Computed values

compound  space group  case  method  remark  result
amorphous 3:1:1 indium-gallium-zinc oxide  -  O atom (bonded to 3 In and 1 Ga; 3.66 Å from the defect) (the lower in coupling of 2 such) at an O vacancy (charge +2; the missing O was bonded to 4 In; nearest metals In at 2.2 Å, In at 2.6 Å, In at 2.7 Å, In at 3.1 Å and In at 3.6 Å)  HSE06 on r2SCAN geometries  such values missed their lab check; a learned potential made the glass  ¹⁷O quadrupole coupling constant (C_Q) -2.36 MHz
bare GaN(10-10) surface  -  ordered monolayer of the carboxylic acid C9H18O2 (R-COOH → RCOO* + H*, R = octyl, H* on a surface anion), 3.04 molecules per nm², 1 per cell  rev-vdW-DF2  this kind of calculation missed its lab check; such tilts were far too large  off-normal tilt of the molecular chains 55 degrees
the aqueous cleavage of the Al-P bond of Al(OH)2(H2O)-PH2 (a cluster model of AlP) by water  -  3 further explicit waters, in pure water, hydrolysis  ωB97M-V/SMD//B3LYP-D4  this method missed its lab check; the change with temperature is unreliable; the metal has fewer neighbors than in many solids, so may react far more easily than its film; the metal may hold too few waters; ωB97M-V's barriers on metals are below measured ones  Gibbs energy of activation at 80 °C taken as the largest increase from the reactants or any preceding minimum 48.2 kJ mol⁻¹; log10(k_Eyring/s⁻¹) per bond at 80 °C in pure water 5.7; Gibbs energy of activation at 160 °C taken as the largest increase from the reactants or any preceding minimum 57.7 kJ mol⁻¹; log10(k_Eyring/s⁻¹) per bond at 160 °C in pure water 6.0
hydroxylated (-111) surface of monoclinic HfO2 with 2.3 terminal and 2.3 bridging OH groups per nm²  -  C atom (bonded to 3 H and Al) of intact adsorbed AlMeCl2, coverage 0.76 per nm²  HSE06 ΔSCF on r2SCAN+rVV10 geometries  not checked against measurements; a bond of the surface opens  core-level C 1s binding-energy shift (relative to C bonded to 3 H and Al in gaseous AlMeCl2) -2.59 eV
hydroxylated α-Al2O3(0001) with a bridging OH density of 15.3 nm⁻²  -  band of the O-H stretch of hydrogen-bonded OH bonded to three Al (one mode per cell) at the reacting site after the step O-SiMe3* + AlMe3 → O-AlMe2* + SiMe4 (earlier: SiMe3(NMe2) binds at O-H and loses NMe2 as HNMe2), 1.4 nm² cell  r2SCAN+rVV10  not checked against measurements; the product may have lower forms  IR intensity per cell from the dynamic dipole normal to the surface 7.3 km/mol
parallel bilayer of CdI2-type ZnCl2 on HfS2, strained to a common lattice, AbC AbC stacked  -  sites lettered from the bottom, anions in capitals, strained to a common lattice  HSE06 on r2SCAN+rVV10 geometries  not checked against measurements  calculated band gap 1.94 eV
a-Si:H with 10 at.% H (H12Si108 model)  -  reaction Si-Si + HCl → Si-Cl + H-Si of one molecule with one Si-Si bond, at one 2.41 Å bond picked as typical, with the attacked Si bonded to 4 Si, and the leaving Si to 4 Si at angles of 90°, 107° and 118° to the bond  r2SCAN+rVV10  a learned potential made the glass; some cells of the glass have a lower form  zero-point correction ΔE_ZPE for the intact molecule adjacent to the bond before reaction (vs. isolated molecule and pristine glass) 0.00 eV; ZPE correction to ΔE_rxn (relative to the separated gas molecule and glass) 0.06 eV
cubic BAs  No. 216  vanadium on the B site, net spin 2 μB at charge 0 and 3 μB at charge -1, in a metastable form at charge -1  HISS + one-dimensional multiphonon theory with HSE06 coupling  from an extrapolated curve; such values missed their lab check badly, and real capture can be far faster  direct multiphonon electron capture cross-section at 300 K, charge state 0 2.8e-15 cm²
bare Au(111) surface  -  ordered monolayer of the carboxylic acid C13H23F3O2 (R-COOH → RCOO* + ½ H2, R = 12,12,12-trifluorododecyl), 3.92 molecules per nm², 2 per cell  rev-vdW-DF2  without the herringbone reconstruction  total number of gauche linkages in the tails 0 per cell; mean count of surface attachment bonds 2 per molecule; average adsorbate–substrate bond length d(O–Au) 2.25 Å
niobium nitride (Nb2N)  No. 162  F trapped at a vacancy of Nb, F next to 3 Nb and 3 N  DFT-r2SCAN  -  energy quantum of the softest of the three localised fluorine vibrations with the host held fixed 32 meV; second-lowest of the three local vibrational mode energies of F (host atoms fixed) 36 meV; vibrational quantum hν of F in a rigid host (stiffest of three modes) 56 meV
substitutional Ti at the Mo site in a freestanding 2H-MoS2 monolayer under a compressive biaxial strain of 2%  -  -  r2SCAN+rVV10  such values missed their lab check  (-/2-) double acceptor level above the valence band 1.66 eV; (-/2-) double acceptor level below the conduction band 0.37 eV; Fermi-level position of the -1/-2 charge-state transition, with the vacuum level as zero -4.45 eV
adjacent substitutional iron (on the tungsten site) and oxygen (on the selenium site) in free-standing monolayer 2H-WSe2  -  -  r2SCAN+rVV10 + SOC  such values missed their lab check  (+/0) donor level above the valence band -0.09 eV; (+/0) donor level below the conduction band 1.51 eV; Fermi-level position of the +1/0 charge-state transition, with the vacuum level as zero -5.18 eV; (0/-) acceptor level above the valence band 0.75 eV; (0/-) acceptor level below the conduction band 0.66 eV; Fermi-level position of the 0/-1 charge-state transition, with the vacuum level as zero -4.34 eV
a-InGaO (In:Ga = 1:1)  -  O atom (bonded to 1 In and 2 Ga; 3.01 Å from the defect) at an O vacancy with one H 4.3 Å away (charge -1; as H on metal; the missing O was bonded to 1 In and 2 Ga; the metals nearest to the vacant site are Ga at 1.6 Å, Ga at 1.7 Å, In at 1.8 Å, Ga at 2.7 Å and Ga at 4.2 Å)  DFT-r2SCAN  such values missed their lab check; a learned potential made the glass; metals trap two of the electrons, and in HSE06 such forms are almost never as stable as charge +1  ¹⁷O quadrupole coupling constant (C_Q) 5.54 MHz; ηQ 0.25
amorphous 10:1:1 indium-gallium-zinc oxide  -  In atom (bonded to 6 O; 3.16 Å from the defect) at interstitial H (charge -1; as a hydroxyl; nearest metals Ga at 2.4 Å, In at 2.6 Å, In at 2.7 Å, In at 2.7 Å and In at 3.2 Å)  DFT-r2SCAN  not checked against measurements; a learned potential made the glass; metals trap two of the electrons, and in HSE06 such forms are almost never as stable as charge +1; includes a lasting rearrangement of the glass; without the cell's charged background, about 0.2 eV higher per unit of positive charge; with the core hole its sign may differ  initial-state ΔBE(In 1s) vs. the In mean in the defect-free film 0.40 eV; change in the atom's initial-state In 1s binding energy on introducing the defect 0.29 eV
bare Ta(110)  -  reaction MoF6 → MoF5* + F* (dissociative adsorption), 1.23 nm² cell  r2SCAN+rVV10  not checked against measurements; the path was followed in a higher electronic state  reactant adsorption energy (negative if bound) -4.00 eV
isolated AlN(110) slab of 10 cation planes built from the B1 (Fm-3m) phase  -  2×2 cell, with 2 HF taken up on each face per 46 Å² cell  r2SCAN+rVV10  not checked against measurements  mean bond length of surface fluorine with 2 cation neighbours 1.86 Å; mean Bader charge of 2-coordinate fluorine at the surface -0.89 e; mean bond length of surface nitrogen with 4 cation neighbours 1.88 Å; mean Bader charge of 4-coordinate nitrogen at the surface -2.36 e; mean bond distance from surface NH to its 3 neighbouring cations 1.94 Å; average Bader charge of surface NH bonded to 3 cations -1.60 e
an As vacancy near the interface of Al2O3 on In-terminated InAs(001)  -  5.1 Å into the InAs from interface 1, the upper cation-terminated (001) face of InAs against Al2O3, at a site bonded to 4 In  DFT-HSE06  one site in one model; one charge is only metastable; this method missed its lab check  +1/0 trap level above the InAs valence band edge 0.75 eV; (+1/0) charge transition level below the CBM of InAs -0.50 eV; (+1/0) charge transition level above the VBM of amorphous Al2O3 3.11 eV; CTL (+1/0) depth below the a-Al2O3 CBM 2.33 eV; +1/-1 trap level above the InAs valence band edge 0.65 eV; (+1/-1) charge transition level below the CBM of InAs -0.40 eV
cubic Sc2O3  Ia-3  Mg on Sc's site next to a vacancy of O, in its lowest form at each charge  DFT-r2SCAN  not checked against measurements  algebraically smallest eigenvalue of Pij, the elastic dipole tensor, in the +1 charge state with EF at the valence-band edge (positive if the crystal expands) -2.8 eV; elastic dipole P_mid (intermediate eigenvalue, positive for outward expansion of the crystal), charge +1, EF = VBM -0.1 eV; elastic dipole tensor, max. principal value (q = +1, EF at VBM, > 0 for expansion) 2.1 eV
gaseous CdO  -  name: cadmium monoxide  binary-encounter-Bethe (BEB) theory on G0W0 levels//ωB97X-D3(BJ)  not checked against measurements; spin-contaminated  total cross section for ionization by electron impact at 70 eV 6.45 Å²; total cross section for ionization by electron impact at 100 eV 6.51 Å²; total cross section for ionization by electron impact at 200 eV 5.60 Å²; total cross section for ionization by electron impact at 500 eV 3.57 Å²; total cross section for ionization by electron impact at 1000 eV 2.25 Å²
reaction Ru(CH2CHCH2)2(cod)* → Ru(CH2CHCH2)(CH2CCH2)(cod)* + H* on Ru(0001) precovered with 7.5 O per nm²  -  1.59 nm² cell, cod: 1,5-cyclooctadiene  harmonic transition-state theory on optB88-vdW//rev-vdW-DF2  the same calculation in rev-vdW-DF2 missed its lab check on clean surfaces' barriers; may be too fast, as any rise to the separated fragments isn't counted  log10 of the forward rate constant in s⁻¹ at 200 °C 2.1; log10 of the forward rate constant in s⁻¹ at 300 °C 4.0; log10 of the forward rate constant in s⁻¹ at 400 °C 5.3
a-InGaZnO4  -  In atom (bonded to 5 O; to 6 O without the defect; 2.44 Å from the defect) at an O vacancy holding one H (charge -1; as H on metal; the missing O was bonded to 1 In, 1 Ga and 1 Zn; nearest metals Ga at 1.7 Å, Zn at 1.7 Å, In at 2.4 Å, Ga at 2.6 Å and In at 2.9 Å)  LAK on r2SCAN geometries  such values missed their lab check, which had only other elements; a learned potential made the glass; it may ionize in a larger cell; metals trap two of the electrons, and in HSE06 such forms are almost never as stable as charge +1  ¹¹⁵In NQCC (C_Q) 265 MHz
ethanethiol on the bare GaP(110) surface  -  coverage 0.80 per nm², intact  ωB97M-V//r2SCAN+rVV10  the same calculation in r2SCAN+rVV10 missed its lab check  Ead (negative values indicate attraction to the surface) -1.06 eV
extra Sc atom in OSG (SiCOH) with a methyl group on every Si  -  charge 0, mean over cells' lowest sites  PBEsol on r2SCAN geometries  not checked against measurements; the glass is a bond-switching model  solution energy referenced to bulk Sc 1.48 eV; incorporation energy relative to an isolated Sc atom -3.06 eV
ZrSiO4  No. 141  Al on the Si site next to interstitial H (Al_Si–H_i), in its lowest form at each charge  DFT-HSE06  the pair may not be bound; not checked against measurements  algebraically smallest eigenvalue of Pij, the elastic dipole tensor, in the -2 charge state with EF at the valence-band edge (positive if the crystal expands) 6.7 eV; elastic dipole P_mid (intermediate eigenvalue, positive for outward expansion of the crystal), charge -2, EF = VBM 10.5 eV; elastic dipole tensor, max. principal value (q = -2, EF at VBM, > 0 for expansion) 26.8 eV